LaTaO4(001) surface [I4_1/a, No. 88], 11.5 Å slab
functional: vdW-DF2
computed min. direct gap: 3.988 eV

GdCuGa3 [I4mm, No. 107]
functional: HSE
computed band gap: 0.00 eV

PdAu, (100) slab, ~9 Å slab cut parallel to {0001} of the hexagonal parent structure, with Ag occupying the outermost Au sites
functional: GGA-PBEsol
work function Φ: 5.04 eV

CuAuO2(10-10) surface [P6_3/mmc, No. 194], 7.7 Å slab
functional: HSE
remark: doubtful: it includes the strain energy of another functional's geometry
E_surf: 0.37 J m⁻²